Relaxed structures from a DFT study of Mn substituting for Ni at the coincidence interface of NiAl(110) with Ru(0001)

They can include metastable forms and reference structures, such as a clean host or a free molecule. Learned potentials proposed many of the starting structures, and made any amorphous part.

A periodic cell (Al56MnNi55Ru60, net moment 3.9 μB), relaxed in r2SCAN with the first 31 atoms held:
172
Lattice="0 8.0993 0 -11.4542 -4.0497 0 -1.27 0 22.9982" pbc="T T T"
Ru -9.828 -2.694 18.972
Ru -12.131 -1.323 18.952
Ru -7.493 -1.332 18.971
Ru -9.79 0.001 18.965
Ru -5.289 0.001 19.039
Ru -12.131 1.324 18.952
Ru -7.493 1.334 18.971
Ru -2.93 1.272 18.964
Ru -9.828 2.695 18.972
Ru -5.188 2.766 18.962
Ru -12.036 4.05 19.011
Ru -7.566 4.05 18.987
Ru -5.188 5.334 18.962
Ru -2.93 6.829 18.964
Ru -2.924 4.05 19.089
Al -11.429 -2.161 21.174
Al -8.602 -2.043 21.175
Ni -7.287 0.001 21.225
Ni -4.118 0.001 21.246
Ni -1.669 0.001 21.24
Al -5.777 1.871 21.181
Al -8.602 2.044 21.175
Al -11.429 2.162 21.174
Al -2.874 2.252 21.186
Ni -9.928 4.05 21.223
Ni -4.55 4.05 21.21
Ni -1.196 4.05 21.193
Al -2.874 5.849 21.186
Al -5.777 6.229 21.181
Ni -10.062 0.001 21.402
Ni -7.091 4.05 21.38
Ni -8.772 -2.046 0.233
Ni -5.891 -2.005 0.236
Al -4.447 0.001 0.216
Ni -8.77 2.049 0.233
Ni -5.891 2.008 0.236
Ni -3.033 2.036 0.205
Ni -0.178 2.037 0.203
Al -10.224 4.05 0.197
Al -1.605 4.05 0.217
Ni -3.031 6.067 0.206
Ni -0.18 6.066 0.202
Al -10.21 0.003 0.3
Al -7.33 0.001 0.278
Al -1.612 0.003 0.3
Al -7.32 4.052 0.259
Al -4.452 4.052 0.312
Ni -8.775 4.052 2.242
Al -10.205 -2.027 2.261
Al -7.331 -2.023 2.269
Ni -8.767 0.002 2.286
Ni -5.885 0.002 2.26
Ni -3.043 0.002 2.28
Ni -0.172 0.002 2.267
Al -10.205 2.03 2.261
Al -7.33 2.027 2.269
Al -4.46 2.023 2.269
Al -1.607 2.028 2.261
Ni -5.897 4.052 2.286
Ni -3.021 4.051 2.284
Ni -0.191 4.052 2.28
Al -4.46 6.079 2.269
Al -1.608 6.075 2.262
Ni -11.633 -2.025 4.293
Ni -8.768 -2.019 4.287
Al -10.204 0 4.294
Al -7.321 0.001 4.293
Al -4.473 0.001 4.301
Al -1.607 0.001 4.291
Ni -11.633 2.026 4.293
Ni -8.768 2.02 4.286
Ni -5.895 2.032 4.298
Ni -3.035 2.025 4.304
Al -10.194 4.05 4.277
Al -7.342 4.05 4.287
Al -4.46 4.051 4.299
Al -1.607 4.05 4.302
Ni -5.895 6.069 4.296
Ni -3.035 6.076 4.305
Al -10.204 -2.027 6.322
Al -7.339 -2.023 6.31
Ni -11.641 0 6.314
Ni -8.765 -0.001 6.3
Ni -5.9 0 6.341
Ni -3.039 -0.001 6.311
Al -10.204 2.025 6.322
Al -7.34 2.022 6.309
Al -4.458 2.021 6.338
Al -1.605 2.028 6.34
Ni -11.613 4.049 6.286
Ni -8.787 4.049 6.304
Ni -5.897 4.049 6.299
Ni -3.027 4.049 6.33
Al -4.458 6.077 6.337
Al -1.605 6.07 6.34
Al -10.198 -0.002 8.277
Al -7.347 -0.001 8.343
Al -1.567 -0.003 8.251
Ni -5.922 2.007 8.342
Al -7.364 4.049 8.273
Al -4.467 4.047 8.306
Ni -5.92 6.09 8.341
Ni -11.624 -2.018 8.4
Ni -8.773 -2.038 8.36
Al -4.465 0 8.357
Ni -11.62 2.015 8.402
Ni -8.774 2.035 8.359
Ni -3.019 2.024 8.445
Al -10.207 4.05 8.364
Al -1.597 4.05 8.368
Ni -3.023 6.073 8.444
Ni -5.968 4.048 10.148
Ni -8.843 -0.001 10.246
Al -10.143 -2.209 10.414
Al -7.325 -1.953 10.422
Ni -11.303 0.002 10.393
Ni -5.912 0 10.361
Al -7.327 1.952 10.424
Al -4.584 2.019 10.42
Al -10.142 2.211 10.414
Al -1.545 2.334 10.444
Ni -3.27 4.049 10.403
Ni -11.821 4.051 10.353
Ni -8.608 4.051 10.373
Al -1.548 5.768 10.443
Al -4.585 6.079 10.421
Mn -2.802 0 10.464
Ru -10.491 4.054 12.542
Ru -1.402 4.055 12.524
Ru -10.568 -1.274 12.643
Ru -5.952 -1.344 12.63
Ru -8.186 0.005 12.604
Ru -10.569 1.283 12.644
Ru -1.368 1.288 12.644
Ru -5.953 1.352 12.632
Ru -8.278 2.736 12.632
Ru -3.625 2.701 12.638
Ru -5.945 4.057 12.613
Ru -8.279 5.373 12.632
Ru -3.624 5.407 12.64
Ru -1.367 6.817 12.642
Ru -3.734 0.007 12.666
Ru -9.801 -2.692 14.736
Ru -7.504 -1.351 14.74
Ru -12.092 -1.347 14.727
Ru -9.766 0.004 14.728
Ru -2.918 1.347 14.739
Ru -12.092 1.353 14.728
Ru -7.503 1.358 14.742
Ru -9.802 2.698 14.736
Ru -5.203 2.713 14.722
Ru -7.497 4.054 14.709
Ru -5.203 5.394 14.725
Ru -2.918 6.76 14.737
Ru -5.24 0.003 14.78
Ru -12.063 4.052 14.779
Ru -2.925 4.051 14.768
Ru -3.706 0.001 16.844
Ru -10.534 4.051 16.843
Ru -1.394 4.053 16.817
Ru -5.967 -1.36 16.865
Ru -10.556 -1.338 16.872
Ru -8.254 0 16.877
Ru -10.556 1.34 16.875
Ru -1.384 1.344 16.887
Ru -5.965 1.363 16.866
Ru -8.265 2.705 16.862
Ru -3.67 2.701 16.881
Ru -5.99 4.05 16.881
Ru -8.265 5.397 16.864
Ru -3.669 5.402 16.881
Ru -1.384 6.758 16.886

A periodic cell (Al56MnNi55Ru60, net moment 3.8 μB), relaxed in r2SCAN with the first 31 atoms held:
172
Lattice="0 8.0993 0 -11.4542 -4.0497 0 -1.27 0 22.9982" pbc="T T T"
Ru -9.828 -2.694 18.972
Ru -12.131 -1.323 18.952
Ru -7.493 -1.332 18.971
Ru -9.79 0.001 18.965
Ru -5.289 0.001 19.039
Ru -12.131 1.324 18.952
Ru -7.493 1.334 18.971
Ru -2.93 1.272 18.964
Ru -9.828 2.695 18.972
Ru -5.188 2.766 18.962
Ru -12.036 4.05 19.011
Ru -7.566 4.05 18.987
Ru -5.188 5.334 18.962
Ru -2.93 6.829 18.964
Ru -2.924 4.05 19.089
Al -11.429 -2.161 21.174
Al -8.602 -2.043 21.175
Ni -7.287 0.001 21.225
Ni -4.118 0.001 21.246
Ni -1.669 0.001 21.24
Al -5.777 1.871 21.181
Al -8.602 2.044 21.175
Al -11.429 2.162 21.174
Al -2.874 2.252 21.186
Ni -9.928 4.05 21.223
Ni -4.55 4.05 21.21
Ni -1.196 4.05 21.193
Al -2.874 5.849 21.186
Al -5.777 6.229 21.181
Ni -10.062 0.001 21.402
Ni -7.091 4.05 21.38
Ni -8.767 -2.046 0.233
Ni -5.886 -2.004 0.235
Al -4.442 0.001 0.214
Ni -8.765 2.049 0.234
Ni -5.886 2.008 0.236
Ni -3.026 2.036 0.204
Ni -0.172 2.037 0.203
Al -10.218 4.05 0.198
Al -1.598 4.05 0.217
Ni -3.024 6.068 0.205
Ni -0.173 6.066 0.202
Al -10.204 0.003 0.3
Al -7.326 0.001 0.277
Al -1.604 0.003 0.3
Al -7.315 4.052 0.259
Al -4.446 4.052 0.312
Ni -8.765 4.052 2.243
Al -10.193 -2.027 2.264
Al -7.322 -2.023 2.269
Ni -8.758 0.003 2.287
Ni -5.877 0.002 2.257
Ni -3.03 0.002 2.275
Ni -0.158 0.002 2.269
Al -10.193 2.031 2.264
Al -7.322 2.027 2.27
Al -4.449 2.024 2.266
Al -1.593 2.028 2.261
Ni -5.889 4.052 2.286
Ni -3.008 4.051 2.284
Ni -0.176 4.052 2.281
Al -4.449 6.079 2.265
Al -1.593 6.075 2.261
Ni -11.614 -2.025 4.298
Ni -8.754 -2.018 4.293
Al -10.188 0.001 4.299
Al -7.307 0.001 4.294
Al -4.459 0.001 4.289
Al -1.587 0.001 4.29
Ni -11.614 2.027 4.298
Ni -8.754 2.02 4.292
Ni -5.882 2.032 4.292
Ni -3.016 2.024 4.296
Al -10.178 4.051 4.286
Al -7.328 4.05 4.287
Al -4.443 4.051 4.295
Al -1.588 4.051 4.302
Ni -5.882 6.069 4.291
Ni -3.016 6.077 4.296
Al -10.187 -2.027 6.333
Al -7.309 -2.023 6.309
Ni -11.619 0 6.325
Ni -8.745 0 6.306
Ni -5.868 -0.001 6.333
Ni -3.029 0 6.289
Al -10.186 2.027 6.332
Al -7.309 2.023 6.309
Al -4.439 2.022 6.325
Al -1.582 2.028 6.337
Ni -11.6 4.05 6.301
Ni -8.757 4.049 6.315
Ni -5.875 4.049 6.297
Ni -3.002 4.049 6.323
Al -4.439 6.077 6.324
Al -1.583 6.07 6.337
Al -1.605 -0.002 8.243
Ni -8.724 -2.036 8.344
Al -10.181 -0.001 8.289
Al -7.304 -0.001 8.326
Ni -8.725 2.034 8.342
Ni -5.87 2.006 8.349
Al -7.317 4.049 8.293
Al -4.443 4.047 8.295
Ni -5.867 6.092 8.349
Ni -11.619 -2.039 8.443
Al -4.423 0 8.373
Ni -11.617 2.037 8.444
Ni -3.009 2.044 8.4
Al -10.167 4.05 8.352
Al -1.573 4.05 8.375
Ni -3.012 6.054 8.398
Ni -8.78 -0.001 10.216
Ni -5.895 4.048 10.173
Ni -2.836 0 10.308
Al -10.051 -2.125 10.397
Al -7.272 -1.987 10.418
Ni -11.322 0.002 10.397
Ni -5.934 0 10.364
Al -4.493 1.921 10.428
Al -7.274 1.986 10.419
Al -10.048 2.126 10.396
Al -1.64 2.327 10.449
Ni -3.303 4.05 10.412
Ni -8.613 4.051 10.372
Al -1.643 5.776 10.447
Al -4.493 6.178 10.429
Mn -11.852 4.05 10.495
Ru -10.469 4.053 12.524
Ru -1.412 4.055 12.527
Ru -10.581 -1.277 12.645
Ru -5.952 -1.346 12.628
Ru -8.197 0.006 12.601
Ru -3.731 0.006 12.613
Ru -10.581 1.286 12.645
Ru -5.952 1.354 12.629
Ru -8.279 2.729 12.633
Ru -3.643 2.714 12.649
Ru -5.966 4.057 12.628
Ru -8.28 5.38 12.633
Ru -1.386 1.306 12.656
Ru -3.644 5.392 12.651
Ru -1.386 6.8 12.653
Ru -9.807 -2.689 14.744
Ru -12.098 -1.35 14.727
Ru -7.507 -1.347 14.738
Ru -9.775 0.004 14.717
Ru -2.932 1.345 14.734
Ru -12.098 1.356 14.727
Ru -7.506 1.355 14.74
Ru -9.808 2.695 14.745
Ru -5.213 2.715 14.728
Ru -7.51 4.055 14.719
Ru -5.213 5.393 14.731
Ru -2.932 6.761 14.732
Ru -5.237 0.004 14.753
Ru -12.071 4.052 14.773
Ru -2.931 4.051 14.781
Ru -3.71 0.002 16.839
Ru -10.54 4.051 16.843
Ru -1.396 4.052 16.819
Ru -5.968 -1.356 16.861
Ru -10.56 -1.338 16.877
Ru -8.258 0 16.876
Ru -10.561 1.339 16.879
Ru -1.389 1.343 16.886
Ru -5.967 1.359 16.862
Ru -8.268 2.703 16.865
Ru -3.674 2.699 16.88
Ru -5.996 4.05 16.884
Ru -8.267 5.399 16.867
Ru -3.673 5.404 16.88
Ru -1.389 6.759 16.885

A periodic cell (Al56MnNi55Ru60, net moment 3.9 μB), relaxed in r2SCAN with the first 31 atoms held:
172
Lattice="0 8.0993 0 -11.4542 -4.0497 0 -1.27 0 22.9982" pbc="T T T"
Ru -9.828 -2.694 18.972
Ru -12.131 -1.323 18.952
Ru -7.493 -1.332 18.971
Ru -9.79 0.001 18.965
Ru -5.289 0.001 19.039
Ru -12.131 1.324 18.952
Ru -7.493 1.334 18.971
Ru -2.93 1.272 18.964
Ru -9.828 2.695 18.972
Ru -5.188 2.766 18.962
Ru -12.036 4.05 19.011
Ru -7.566 4.05 18.987
Ru -5.188 5.334 18.962
Ru -2.93 6.829 18.964
Ru -2.924 4.05 19.089
Al -11.429 -2.161 21.174
Al -8.602 -2.043 21.175
Ni -7.287 0.001 21.225
Ni -4.118 0.001 21.246
Ni -1.669 0.001 21.24
Al -5.777 1.871 21.181
Al -8.602 2.044 21.175
Al -11.429 2.162 21.174
Al -2.874 2.252 21.186
Ni -9.928 4.05 21.223
Ni -4.55 4.05 21.21
Ni -1.196 4.05 21.193
Al -2.874 5.849 21.186
Al -5.777 6.229 21.181
Ni -10.062 0.001 21.402
Ni -7.091 4.05 21.38
Ni -8.78 -2.046 0.233
Ni -5.902 -2.005 0.235
Al -4.457 0.001 0.216
Ni -8.779 2.049 0.233
Ni -5.902 2.008 0.236
Ni -3.042 2.036 0.205
Ni -0.186 2.037 0.203
Al -10.233 4.05 0.199
Al -1.614 4.05 0.216
Ni -3.04 6.067 0.206
Ni -0.188 6.066 0.203
Al -10.217 0.003 0.299
Al -7.34 0.001 0.278
Al -1.619 0.002 0.301
Al -7.33 4.052 0.259
Al -4.462 4.052 0.312
Ni -8.792 4.051 2.246
Al -10.218 -2.027 2.263
Al -7.351 -2.023 2.271
Ni -8.784 0.002 2.289
Ni -5.907 0.001 2.26
Ni -3.061 0.002 2.279
Ni -0.184 0.002 2.273
Al -10.218 2.031 2.263
Al -7.351 2.026 2.271
Al -4.481 2.023 2.268
Al -1.622 2.027 2.26
Ni -5.92 4.051 2.286
Ni -3.039 4.051 2.279
Ni -0.202 4.051 2.274
Al -4.481 6.079 2.268
Al -1.622 6.075 2.26
Ni -11.65 -2.026 4.293
Ni -8.792 -2.021 4.299
Al -10.224 0 4.296
Al -7.351 0 4.3
Al -4.503 0 4.297
Al -1.628 0 4.291
Ni -11.65 2.026 4.293
Ni -8.792 2.021 4.298
Ni -5.931 2.031 4.298
Ni -3.061 2.023 4.294
Al -7.371 4.05 4.292
Al -4.49 4.05 4.294
Al -1.631 4.05 4.289
Al -10.217 4.05 4.289
Ni -5.931 6.068 4.297
Ni -3.061 6.078 4.294
Al -10.232 -2.03 6.336
Al -7.378 -2.023 6.334
Ni -11.678 -0.001 6.292
Ni -8.797 -0.001 6.314
Ni -5.937 -0.001 6.344
Ni -3.072 -0.002 6.303
Al -10.231 2.028 6.336
Al -7.378 2.021 6.334
Al -4.498 2.02 6.315
Al -1.633 2.025 6.325
Ni -11.649 4.049 6.307
Ni -8.812 4.049 6.321
Ni -5.941 4.049 6.3
Ni -3.053 4.049 6.311
Al -4.498 6.076 6.314
Al -1.633 6.072 6.325
Al -10.277 -0.002 8.251
Al -1.644 -0.003 8.277
Ni -5.926 2.005 8.343
Al -7.383 4.048 8.297
Al -4.486 4.047 8.282
Ni -5.924 6.091 8.342
Ni -11.683 -2.031 8.399
Ni -8.826 -2.025 8.438
Al -7.382 -0.002 8.354
Al -4.494 -0.001 8.355
Ni -11.68 2.028 8.4
Ni -8.826 2.022 8.436
Ni -3.07 2.036 8.366
Al -10.252 4.049 8.36
Al -1.643 4.049 8.369
Ni -3.073 6.06 8.365
Ni -5.907 4.047 10.15
Ni -2.992 -0.001 10.265
Al -10.301 -2.329 10.438
Al -7.281 -2.017 10.418
Ni -11.483 0.001 10.352
Ni -5.961 0 10.362
Al -7.285 2.014 10.419
Al -4.537 1.951 10.422
Al -1.704 2.222 10.416
Al -10.299 2.329 10.437
Ni -3.269 4.05 10.387
Ni -12.001 4.05 10.395
Ni -8.604 4.05 10.386
Al -1.705 5.879 10.414
Al -4.537 6.147 10.423
Mn -9.052 -0.003 10.463
Ru -10.493 4.053 12.531
Ru -1.396 4.055 12.539
Ru -10.537 -1.274 12.633
Ru -5.934 -1.349 12.63
Ru -3.705 0.007 12.617
Ru -10.537 1.281 12.634
Ru -5.935 1.356 12.632
Ru -8.264 2.728 12.633
Ru -3.612 2.712 12.636
Ru -5.938 4.057 12.613
Ru -8.265 5.38 12.632
Ru -3.612 5.394 12.639
Ru -1.342 6.807 12.647
Ru -8.14 0.005 12.655
Ru -1.342 1.299 12.651
Ru -9.792 -2.689 14.733
Ru -12.08 -1.345 14.721
Ru -9.759 0.003 14.744
Ru -2.91 1.344 14.721
Ru -12.08 1.352 14.72
Ru -9.793 2.695 14.733
Ru -5.193 2.716 14.725
Ru -7.492 4.054 14.707
Ru -5.193 5.391 14.728
Ru -2.911 6.762 14.719
Ru -7.488 -1.358 14.765
Ru -5.217 0.004 14.754
Ru -7.487 1.365 14.767
Ru -12.058 4.051 14.786
Ru -2.915 4.051 14.772
Ru -3.699 0.001 16.839
Ru -10.53 4.051 16.843
Ru -1.387 4.053 16.816
Ru -5.954 -1.357 16.866
Ru -10.553 -1.339 16.877
Ru -8.249 0 16.88
Ru -10.553 1.34 16.879
Ru -1.381 1.345 16.883
Ru -5.952 1.36 16.867
Ru -8.262 2.707 16.869
Ru -3.663 2.699 16.876
Ru -5.986 4.05 16.882
Ru -8.262 5.394 16.871
Ru -3.663 5.403 16.876
Ru -1.382 6.757 16.882

A periodic cell (Al56MnNi55Ru60, net moment 3.8 μB), relaxed in r2SCAN with the first 31 atoms held:
172
Lattice="0 8.0993 0 -11.4542 -4.0497 0 -1.27 0 22.9982" pbc="T T T"
Ru -9.828 -2.694 18.972
Ru -12.131 -1.323 18.952
Ru -7.493 -1.332 18.971
Ru -9.79 0.001 18.965
Ru -5.289 0.001 19.039
Ru -12.131 1.324 18.952
Ru -7.493 1.334 18.971
Ru -2.93 1.272 18.964
Ru -9.828 2.695 18.972
Ru -5.188 2.766 18.962
Ru -12.036 4.05 19.011
Ru -7.566 4.05 18.987
Ru -5.188 5.334 18.962
Ru -2.93 6.829 18.964
Ru -2.924 4.05 19.089
Al -11.429 -2.161 21.174
Al -8.602 -2.043 21.175
Ni -7.287 0.001 21.225
Ni -4.118 0.001 21.246
Ni -1.669 0.001 21.24
Al -5.777 1.871 21.181
Al -8.602 2.044 21.175
Al -11.429 2.162 21.174
Al -2.874 2.252 21.186
Ni -9.928 4.05 21.223
Ni -4.55 4.05 21.21
Ni -1.196 4.05 21.193
Al -2.874 5.849 21.186
Al -5.777 6.229 21.181
Ni -10.062 0.001 21.402
Ni -7.091 4.05 21.38
Ni -8.786 -2.046 0.233
Ni -5.906 -2.005 0.235
Al -4.461 0.001 0.216
Ni -8.784 2.049 0.233
Ni -5.906 2.008 0.235
Ni -3.047 2.036 0.205
Ni -0.192 2.038 0.203
Al -10.239 4.05 0.198
Al -1.621 4.05 0.216
Ni -3.045 6.067 0.206
Ni -0.194 6.065 0.203
Al -10.224 0.003 0.297
Al -7.344 0.001 0.277
Al -1.624 0.002 0.301
Al -7.335 4.052 0.259
Al -4.467 4.052 0.312
Ni -8.804 4.051 2.246
Al -10.232 -2.028 2.262
Al -7.361 -2.024 2.267
Ni -8.796 0.002 2.281
Ni -5.913 0.002 2.258
Ni -3.068 0.002 2.279
Ni -0.197 0.002 2.273
Al -10.232 2.031 2.262
Al -7.36 2.027 2.267
Al -4.488 2.023 2.268
Al -1.632 2.027 2.262
Ni -5.927 4.051 2.285
Ni -3.047 4.051 2.28
Ni -0.216 4.051 2.274
Al -4.488 6.079 2.268
Al -1.632 6.075 2.262
Ni -11.668 -2.025 4.297
Ni -8.81 -2.02 4.289
Al -10.243 0 4.291
Al -7.362 0.001 4.285
Al -4.515 0 4.297
Al -1.641 0 4.296
Ni -11.668 2.026 4.298
Ni -8.81 2.021 4.288
Ni -5.944 2.032 4.292
Ni -3.072 2.022 4.298
Al -1.645 4.05 4.297
Al -10.235 4.05 4.29
Al -7.388 4.05 4.288
Al -4.502 4.05 4.293
Ni -5.943 6.068 4.29
Ni -3.072 6.078 4.298
Al -10.252 -2.03 6.333
Al -7.396 -2.024 6.32
Ni -11.689 -0.001 6.304
Ni -8.803 -0.001 6.285
Ni -5.967 -0.001 6.334
Ni -3.09 -0.002 6.308
Al -10.252 2.029 6.333
Al -7.396 2.023 6.32
Al -4.526 2.021 6.312
Al -1.648 2.025 6.335
Ni -11.669 4.049 6.321
Ni -8.836 4.049 6.318
Ni -5.961 4.049 6.294
Ni -3.082 4.049 6.319
Al -4.526 6.077 6.312
Al -1.648 6.072 6.335
Al -10.232 -0.002 8.235
Al -4.536 0 8.335
Al -1.66 -0.002 8.29
Ni -5.976 2.005 8.349
Ni -3.118 2.035 8.348
Al -7.404 4.049 8.286
Al -4.532 4.047 8.298
Ni -5.974 6.092 8.348
Ni -3.12 6.062 8.347
Ni -11.684 -2.007 8.443
Ni -8.833 -2.046 8.395
Al -7.417 -0.001 8.364
Ni -11.681 2.005 8.445
Ni -8.836 2.043 8.393
Al -1.683 4.05 8.353
Al -10.274 4.05 8.374
Ni -3.06 -0.001 10.229
Ni -5.975 4.046 10.171
Ni -8.993 -0.001 10.286
Al -10.209 -2.315 10.45
Al -7.365 -1.926 10.43
Ni -5.939 0 10.363
Al -7.368 1.924 10.431
Al -4.588 1.986 10.417
Al -1.797 2.135 10.398
Ni -3.262 4.049 10.381
Ni -11.985 4.051 10.404
Ni -8.574 4.051 10.394
Al -1.799 5.964 10.398
Al -4.59 6.111 10.419
Mn -11.449 0.002 10.47
Al -10.208 2.317 10.45
Ru -10.481 4.053 12.535
Ru -1.403 4.055 12.515
Ru -10.52 -1.281 12.647
Ru -5.929 -1.345 12.629
Ru -8.151 0.004 12.603
Ru -3.689 0.006 12.612
Ru -10.52 1.288 12.649
Ru -5.93 1.352 12.629
Ru -8.252 2.739 12.643
Ru -3.607 2.708 12.636
Ru -5.922 4.057 12.625
Ru -8.253 5.369 12.644
Ru -3.608 5.399 12.639
Ru -1.323 1.307 12.655
Ru -1.324 6.8 12.652
Ru -7.484 -1.35 14.743
Ru -12.071 -1.343 14.72
Ru -9.747 0.004 14.746
Ru -5.208 0.004 14.744
Ru -12.071 1.349 14.719
Ru -2.899 1.346 14.718
Ru -7.483 1.357 14.745
Ru -9.783 2.698 14.75
Ru -5.187 2.713 14.727
Ru -7.479 4.054 14.721
Ru -5.187 5.394 14.731
Ru -2.9 6.761 14.716
Ru -9.782 -2.692 14.75
Ru -12.05 4.051 14.785
Ru -2.915 4.051 14.782
Ru -3.694 0.002 16.834
Ru -10.526 4.051 16.846
Ru -1.383 4.053 16.815
Ru -5.953 -1.355 16.86
Ru -10.549 -1.337 16.878
Ru -8.242 0 16.878
Ru -10.549 1.339 16.88
Ru -1.378 1.345 16.887
Ru -5.951 1.357 16.861
Ru -8.254 2.703 16.866
Ru -3.66 2.697 16.879
Ru -5.981 4.05 16.885
Ru -8.253 5.398 16.869
Ru -3.659 5.405 16.879
Ru -1.378 6.757 16.886

A periodic cell (Al56MnNi55Ru60, net moment 3.4 μB), relaxed in r2SCAN with the first 31 atoms held:
172
Lattice="0 8.0993 0 -11.4542 -4.0497 0 -1.27 0 22.9982" pbc="T T T"
Ru -9.828 -2.694 18.972
Ru -12.131 -1.323 18.952
Ru -7.493 -1.332 18.971
Ru -9.79 0.001 18.965
Ru -5.289 0.001 19.039
Ru -12.131 1.324 18.952
Ru -7.493 1.334 18.971
Ru -2.93 1.272 18.964
Ru -9.828 2.695 18.972
Ru -5.188 2.766 18.962
Ru -12.036 4.05 19.011
Ru -7.566 4.05 18.987
Ru -5.188 5.334 18.962
Ru -2.93 6.829 18.964
Ru -2.924 4.05 19.089
Al -11.429 -2.161 21.174
Al -8.602 -2.043 21.175
Ni -7.287 0.001 21.225
Ni -4.118 0.001 21.246
Ni -1.669 0.001 21.24
Al -5.777 1.871 21.181
Al -8.602 2.044 21.175
Al -11.429 2.162 21.174
Al -2.874 2.252 21.186
Ni -9.928 4.05 21.223
Ni -4.55 4.05 21.21
Ni -1.196 4.05 21.193
Al -2.874 5.849 21.186
Al -5.777 6.229 21.181
Ni -10.062 0.001 21.402
Ni -7.091 4.05 21.38
Ni -8.773 -2.046 0.234
Ni -5.894 -2.005 0.236
Al -4.449 0.001 0.215
Ni -8.771 2.048 0.234
Ni -5.894 2.008 0.236
Ni -3.035 2.036 0.205
Ni -0.179 2.037 0.203
Al -10.224 4.05 0.199
Al -1.608 4.05 0.217
Ni -3.033 6.067 0.206
Ni -0.181 6.066 0.202
Al -10.211 0.003 0.299
Al -7.332 0.001 0.277
Al -1.612 0.003 0.3
Al -7.322 4.052 0.26
Al -4.455 4.052 0.312
Ni -8.777 4.052 2.247
Al -10.206 -2.027 2.261
Al -7.334 -2.024 2.271
Ni -8.769 0.002 2.284
Ni -5.89 0.002 2.258
Ni -3.047 0.002 2.276
Ni -0.172 0.002 2.268
Al -10.206 2.031 2.261
Al -7.334 2.027 2.271
Al -4.466 2.024 2.27
Al -1.609 2.028 2.26
Ni -5.903 4.052 2.289
Ni -3.026 4.051 2.284
Ni -0.192 4.052 2.276
Al -4.465 6.079 2.269
Al -1.609 6.075 2.26
Ni -11.634 -2.025 4.29
Ni -8.772 -2.019 4.29
Al -10.209 0 4.291
Al -7.327 0.001 4.295
Al -4.479 0 4.298
Al -1.606 0.001 4.288
Ni -11.634 2.026 4.29
Ni -8.772 2.02 4.29
Ni -5.905 2.032 4.3
Ni -3.039 2.023 4.297
Al -10.198 4.05 4.287
Al -7.349 4.05 4.296
Al -4.466 4.051 4.302
Al -1.61 4.05 4.299
Ni -5.905 6.069 4.298
Ni -3.039 6.077 4.297
Al -10.21 -2.029 6.323
Al -7.345 -2.025 6.32
Ni -11.644 0 6.315
Ni -8.781 -0.001 6.299
Ni -5.905 -0.001 6.34
Ni -3.034 -0.001 6.303
Al -10.21 2.027 6.322
Al -7.345 2.024 6.32
Al -4.469 2.023 6.325
Al -1.605 2.026 6.326
Ni -11.626 4.049 6.31
Ni -8.792 4.049 6.324
Ni -5.908 4.049 6.319
Ni -3.025 4.049 6.328
Al -4.469 6.075 6.324
Al -1.605 6.071 6.326
Al -10.214 -0.001 8.291
Al -7.377 -0.001 8.321
Al -4.434 0 8.336
Al -1.604 -0.002 8.294
Al -7.36 4.049 8.299
Al -4.463 4.048 8.304
Ni -11.639 -2.023 8.389
Ni -8.794 -2.047 8.363
Ni -11.637 2.021 8.39
Ni -8.795 2.045 8.362
Ni -5.909 1.987 8.369
Ni -3.022 2.047 8.372
Al -10.232 4.05 8.38
Al -1.593 4.05 8.384
Ni -5.908 6.111 8.368
Ni -3.025 6.051 8.371
Ni -8.842 -0.001 10.248
Ni -5.92 4.048 10.168
Ni -2.954 0 10.281
Al -10.191 -2.208 10.411
Al -7.351 -2.023 10.409
Ni -11.37 0.002 10.391
Al -7.353 2.022 10.411
Al -4.483 2.018 10.411
Al -10.19 2.211 10.411
Al -1.619 2.227 10.414
Ni -11.895 4.052 10.388
Ni -8.639 4.051 10.384
Ni -3.216 4.05 10.399
Al -1.621 5.875 10.412
Al -4.484 6.081 10.411
Mn -5.918 0.001 10.498
Ru -10.497 4.053 12.536
Ru -1.396 4.054 12.526
Ru -5.952 -1.379 12.603
Ru -10.559 -1.269 12.643
Ru -8.178 0.005 12.607
Ru -3.709 0.007 12.623
Ru -10.559 1.276 12.643
Ru -5.952 1.386 12.606
Ru -8.28 2.742 12.644
Ru -5.948 4.056 12.634
Ru -8.281 5.366 12.643
Ru -1.365 6.818 12.647
Ru -1.365 1.289 12.65
Ru -3.619 2.72 12.652
Ru -3.619 5.387 12.655
Ru -9.801 -2.691 14.739
Ru -12.088 -1.348 14.719
Ru -7.498 -1.347 14.742
Ru -9.764 0.004 14.734
Ru -5.228 0.004 14.74
Ru -2.921 1.343 14.726
Ru -12.088 1.354 14.719
Ru -7.497 1.353 14.744
Ru -9.802 2.697 14.739
Ru -5.2 2.717 14.741
Ru -7.494 4.054 14.722
Ru -5.2 5.39 14.745
Ru -2.921 6.763 14.724
Ru -12.063 4.052 14.784
Ru -2.918 4.052 14.782
Ru -3.708 0.001 16.841
Ru -10.533 4.051 16.845
Ru -1.389 4.053 16.817
Ru -5.961 -1.354 16.862
Ru -10.556 -1.338 16.874
Ru -8.252 0 16.88
Ru -10.556 1.34 16.876
Ru -1.385 1.344 16.883
Ru -5.96 1.357 16.862
Ru -8.264 2.703 16.865
Ru -3.666 2.698 16.881
Ru -5.992 4.05 16.887
Ru -8.264 5.397 16.867
Ru -3.666 5.404 16.881
Ru -1.385 6.757 16.882
